Simulation summary

We ran r2SCAN on BiMg$_3$Rh [#6] and found that its unscreened plasma energy of free electrons is 3.50 eV, its least unscreened plasma energy over polarisations is 2.10 eV, its lowest plasmon is 13.33 eV, its plasmonic quality −ε1/ε2 at 633 nm is 0.17, its sunlight absorbed by an opaque piece is 40 % and its daylight through a 10 nm film is 24 %.

When CsKO$_3$Sn$_2$ [#166] is calculated with r²SCAN+rVV10, the quadrupole coupling size (K) is 4.79 MHz, the highest NQR line (K) is 2.39 MHz, the field gradient Vzz (Sn) is -21.8 ×10²¹ V/m², the field gradient's asymmetry (Sn) is 0.00, the field gradient Vzz (O) is 9.47 ×10²¹ V/m² and the field gradient's asymmetry (O) is 0.32.

We ran r2SCAN on TiAl2Si [I4/mmm] and found that its unscreened plasma energy of free electrons is 3.79 eV, its least unscreened plasma energy over polarisations is 3.69 eV, its lowest plasmon is 17.81 eV, its sunlight absorbed by an opaque piece is 43 %, its daylight through a 10 nm film is 14 % and its width of hyperbolic range is 0.00 eV.

We ran HSE06 on Ba$_2$O$_4$V [#14] and found that its theoretical least direct gap is 2.61 eV.

When Pt$_5$Y [#191] is calculated with r2SCAN, the electrons per atom (filled shells, Y 4d) is 1.8, the band centre from the Fermi level (filled shells, Y 4d) is -3.30 eV, the electrons per atom (filled shells, Pt 5d) is 8.9 and the band centre from the Fermi level (filled shells, Pt 5d) is -3.49 eV.

When Br$_2$Cl$_3$NSm$_4$ [#12] is calculated with HSE06 (remark: 4f levels left out), the theoretical band gap is 0.00 eV.

When As$_2$Pd$_4$Sn$_2$Sr$_3$ [#164] is calculated with r2SCAN, the unscreened plasma energy of free electrons is 3.94 eV, the least unscreened plasma energy over polarisations is 0.43 eV, the lowest plasmon is 12.34 eV, the plasmonic quality −ε1/ε2 at 633 nm is 0.55, the sunlight absorbed by an opaque piece is 44 % and the daylight through a 10 nm film is 49 %.

When Ca$_3$Mg$_2$Ni$_7$ [#166] is calculated with r2SCAN, the nearest neighbours (Ni–Ni) is 2.45 Å, the nearest neighbours (Mg–Ni) is 2.56 Å, the nearest neighbours (Ca–Ni) is 2.90 Å and the nearest neighbours (Ca–Mg) is 3.00 Å.